SiGe (space group Pmma), -2% biaxial strain in the (010) plane by AM05 → energy relative to the unstrained cell 9.956 meV/atom, mean in-plane stress, positive in tension -3.755 GPa
Sc2TiSiO7 (space group Cm), -1.2% biaxial strain in the (001) plane by PET-MAD-S 1.6 (machine-learned potential) → energy relative to the unstrained cell 2.598 meV/atom, mean in-plane stress, positive in tension -2.866 GPa
ZrNbN2 (space group P-6m2), -1.5% biaxial strain in the (0001) plane by SevenNet-l3i5 (machine-learned potential) → energy relative to the unstrained cell 8.757 meV/atom, mean in-plane stress, positive in tension -8.239 GPa
ScIn2AlO6 (space group Cm), +1% biaxial strain in the (010) plane by DFT-LDA → energy relative to the unstrained cell 2.409 meV/atom, mean in-plane stress, positive in tension 3.385 GPa
NaLiMn4S8 (space group F-43m), -1% biaxial strain in the (110) plane by PET-OMat-S (machine-learned potential) → energy relative to the unstrained cell 0.578 meV/atom, mean in-plane stress, positive in tension -0.466 GPa
sphalerite (zinc sulfide), -0.5% biaxial strain in the (111) plane by r²SCAN → energy relative to the unstrained cell 0.575 meV/atom, mean in-plane stress, positive in tension -0.811 GPa
CdZnGa4O8 (space group C2/m), -1% biaxial strain in the (001) plane by SevenNet-0 (machine-learned potential) → energy relative to the unstrained cell 2.105 meV/atom, mean in-plane stress, positive in tension -3.009 GPa
Ga2BAs3 (space group P3m1), +1.2% biaxial strain in the (10-10) plane by PBE+D3 → energy relative to the unstrained cell 2.984 meV/atom, mean in-plane stress, positive in tension 1.982 GPa
MgGeO3 (space group R32), -1.2% biaxial strain in the (0001) plane by GGA-PBEsol → energy relative to the unstrained cell 3.812 meV/atom, mean in-plane stress, positive in tension -4.936 GPa
HfNb4N5 (space group I4/mmm), +0.75% uniaxial strain along [001] by MACE-MPA-0 (machine-learned potential) → energy relative to the unstrained cell 0.667 meV/atom, uniaxial stress, positive in tension 2.570 GPa
β-sodium disulfide, +3% biaxial strain in the (0001) plane by GGA-PBEsol → energy relative to the unstrained cell 8.425 meV/atom, mean in-plane stress, positive in tension 1.966 GPa
TiVO3 (space group R-3), +1% biaxial strain in the (0001) plane by SevenNet-0 (machine-learned potential) (remark: not the ground state) → energy relative to the unstrained cell 1.379 meV/atom, mean in-plane stress, positive in tension 2.070 GPa
TlBr (thallium bromide), sheet, +0.8% biaxial strain in its plane by PW91 → energy relative to the unstrained cell 0.394 meV/atom, mean in-plane stress, positive in tension 0.206 N/m
Ni2Cu3 (space group C2/m), +0.75% biaxial strain in the (100) plane by PET-MAD-S 1.6 (machine-learned potential) → energy relative to the unstrained cell 1.044 meV/atom, mean in-plane stress, positive in tension 2.050 GPa
Zn10SSe8Te (space group Cm), -1% biaxial strain in the (001) plane by PBE+D3(BJ) → energy relative to the unstrained cell 1.470 meV/atom, mean in-plane stress, positive in tension -1.045 GPa
SnSi2CGe2 (space group P3m1), -2% biaxial strain in the (0001) plane by GGA-PBEsol → energy relative to the unstrained cell 10.82 meV/atom, mean in-plane stress, positive in tension -4.620 GPa